Calculated properties

At the r2SCAN meta-GGA level, a Ga dangling bond (backed by three As) after H addition, near the Al₂O₃/In₀.₅Ga₀.₅As(110) interface (1.1 Å from interface 1 into the In₀.₅Ga₀.₅As, whose upper (110) face abuts Al₂O₃) (remark: one site in one model; a lower structure may be missing; not checked against measurements) shows a H binding energy (positive if bound) relative to interstitial H 8.0 Å into In₀.₅Ga₀.₅As, Fermi level at the In₀.₅Ga₀.₅As VBM of 0.77 eV, a H trapping energy relative to the H interstitial 8.0 Å into In₀.₅Ga₀.₅As (positive = bound), EF at the gap center of In₀.₅Ga₀.₅As of 0.96 eV and an energy to release H into an interstitial site 8.0 Å into In₀.₅Ga₀.₅As, Fermi level at the In₀.₅Ga₀.₅As conduction-band minimum of 1.16 eV.